compound; symmetry; method; atomic volume [Å3/atom]
Ba2CoAl; R3m, No. 160; HSE06; 35.9